Task: estimate the r2SCAN result for the (100) surface of Heusler SnFeCo2 (Fm-3m).
Answer: surface energy 1.67 J m⁻²